When LiPrSi2O6 (space group C2/c) is calculated with DFT-r2SCAN, the bulk modulus is 89 GPa.
When Ti17O32 (space group Imm2) is calculated with DFT-r2SCAN, the bulk modulus is 180 GPa.
We ran DFT-r2SCAN on Y4NiAu3Pb4 (space group P-43m) and found that its bulk modulus is 81 GPa.
When LiBi4S7 (space group P-3m1) is calculated with r2SCAN+rVV10, the bulk modulus is 36 GPa.
When MgCdZnAs2 (space group P4_2/nmc) is calculated with DFT-r2SCAN, the bulk modulus is 55 GPa.
When HfSn3 (space group P4_2/mnm) is calculated with DFT-PBEsol, the bulk modulus is 70 GPa.
We ran r2SCAN+rVV10 on K9Hg5TlTe5 (space group I-4) and found that its bulk modulus is 20 GPa.
We ran DFT-r2SCAN on BaSr9Be4Ti2N12 (space group P4/nmm) and found that its bulk modulus is 87 GPa.
We ran DFT-r2SCAN on Mg25Te2S23 (space group Immm) and found that its bulk modulus is 72 GPa.
When BiAl(BO3)2 (space group P63/m) is calculated with DFT-r2SCAN, the bulk modulus is 171 GPa.
We ran r2SCAN+rVV10 on RbY2Te3 (space group P6_3/mmc) and found that its bulk modulus is 37 GPa.
When La6SiTe5 (space group P-3m1) is calculated with r2SCAN+D4, the bulk modulus is 58 GPa.
When Na2Ba(O2)(SO4) (space group Cmc21) is calculated with r2SCAN+rVV10, the bulk modulus is 42 GPa.
When Ti2OsO6 (space group Pmma) is calculated with DFT-r2SCAN, the bulk modulus is 239 GPa.
When TcCu49Ge6 (space group Pmm2) is calculated with DFT-r2SCAN, the bulk modulus is 157 GPa.
We ran DFT-r2SCAN on Zr4Au2C3 (space group P4/mmm) and found that its bulk modulus is 174 GPa.